DFT-r2SCAN gives LiNbF6 [R-3] a mass per unit volume of 3.32 g/cc, a ΔE vs. competing phases of -84 meV per atom and a cohesive energy per atom of 5.04 eV/atom.

DFT-PBE gives Fe6GeAs2 [P-62m] a mass per unit volume of 8.19 g/cc, a cohesive energy per atom of 4.39 eV/atom and a Fermi-level density of states of 0.84 per eV per atom.

r2SCAN+rVV10 predicts that K7TbTe2 [R-3m] has a mass per unit volume of 2.01 g/cc and a Fermi-level density of states of 0.592 per eV per atom.

DFT-PBEsol predicts that LiH6AsO6 [P3] has a mass per unit volume of 3.07 g/cc.

r2SCAN+rVV10 predicts that Mg2CrNbO6 [No. 146] has a mass per unit volume of 4.65 g/cc, a ΔE vs. competing phases of 49 meV per atom and a cohesive energy per atom of 5.99 eV/atom.

DFT-PBE predicts that Li3Nb4O8 [No. 10] (treated as non-magnetic) has a mass per unit volume of 5.45 g/cc, a cohesive energy per atom of 6.24 eV/atom and a Fermi-level density of states of 0.13 per eV per atom.

r2SCAN+U predicts that Fe2UO6 [No. 162] has a mass per unit volume of 7.12 g/cc.

DFT-r2SCAN predicts that iron vanadate-IV has a mass per unit volume of 4.80 g/cc and a cohesive energy per atom of 5.58 eV/atom. In experiments on FeVO4 (P-1), the density is 3.6 g/cm³.